Calculated properties

Within CCSD(T)//ωB97X-D3(BJ), the gas-phase ligand exchange RuOF4 + Al(CH3)2Cl → RuOClF3 + Al(CH3)2F (remark: not checked against measurements; its basis overbinds saddles with such heavy atoms, so the barrier is probably too low) is found to have a H(TS) − ΣH(isolated starting reactants) at 298 K for step 2 of 2 on the singlet path of -96.4 kJ mol⁻¹.
Within ωB97M-V//ωB97X-D3(BJ), the gas-phase ligand exchange NbI5 + TiCl4 → NbClI4 + TiCl3I (remark: not checked against measurements) is found to have a H(TS) − ΣH(isolated starting reactants) at 298 K for step 2 of 2 on the singlet path of -6.5 kJ mol⁻¹.
the gas-phase ligand exchange Ru(CH3)Cp(CO)2 + GeH4 → RuHCp(CO)2 + GeH3CH3 was studied in PW6B95-D3(BJ)//ωB97X-D3(BJ) (remark: not checked against measurements; part of the path wasn't followed, so the barrier may be higher; a far lower saddle may exist), where its H(TS) − ΣH(isolated starting reactants) at 298 K for step 2 of 2 on the singlet path equals 179.8 kJ mol⁻¹.
Within CCSD(T)//ωB97X-D3(BJ), the gas-phase ligand exchange PtHCl(CO)2 + SiH4 → PtH2(CO)2 + SiH3Cl (remark: not checked against measurements; its basis overbinds saddles with such heavy atoms, so the barrier is probably too low) is found to have a H(TS) − ΣH(isolated starting reactants) at 298 K for step 1 of 2 on the singlet path of 64.1 kJ mol⁻¹.
Within r²SCAN-D4//ωB97X-D3(BJ), the gas-phase ligand exchange RhCl3 + BBr3 → RhBrCl2 + BBr2Cl (remark: not checked against measurements; a ground state's spin is unsure; a lower saddle may exist) is found to have a H(TS) − ΣH(isolated starting reactants) at 298 K for step 2 of 2 on the singlet path of -82.6 kJ mol⁻¹.
gas-phase ligand exchange between PtCl₂(CO)₂ and GeH₄ to form PtHCl(CO)₂ and GeH₃Cl was studied in CCSD(T)//ωB97X-D3(BJ) (remark: not checked against measurements; its basis overbinds saddles with such heavy atoms, so the barrier is probably too low), where its H(TS) − ΣH(isolated starting reactants) at 298 K for step 2 of 2 on the singlet path equals 98.2 kJ mol⁻¹.
the gas-phase ligand exchange MoO2I2 + Al(N(CH3)2)3 → MoO2(N(CH3)2)I + Al(N(CH3)2)2I was studied in PBE0-D3(BJ)//ωB97X-D3(BJ) (remark: not checked against measurements), where its H(TS) − ΣH(isolated starting reactants) at 298 K for step 2 of 2 on the singlet path equals -108.4 kJ mol⁻¹.
Within r²SCAN-D4//ωB97X-D3(BJ), the bimolecular gas-phase O-transfer step from CuI + N₂O to CuOI + N₂ (remark: the same calculation in ωB97M-V missed its lab check on activation energies; a far lower saddle may exist) is found to have a ΔH_TS (T = 298 K, triplet, step 1/2, rel. to separated reactants) of 114.4 kJ mol⁻¹.
Within CCSD(T)//ωB97X-D3(BJ), the bimolecular gas-phase addition step HCOOH + WO₂Cl₂ → WO(HCOO)(OH)Cl₂ (remark: not checked against measurements; part of the path wasn't followed, so the barrier may be higher; its basis overbinds saddles with such heavy atoms, so the barrier is probably too low) is found to have a H(TS) − ΣH(isolated starting reactants) at 298 K for step 2 of 2 on the singlet path of -23.8 kJ mol⁻¹.